Cd5Zn3SSe7 (R3m)
functional: PBEsol
calculated band gap: 0.5 eV